r²SCAN run on MoN (space group Pnma), interstitial B, another low site, B next to 3 N, 1.65 Å from the nearest ideal N site finished: shortest boron-nitrogen distance = 1.56 Å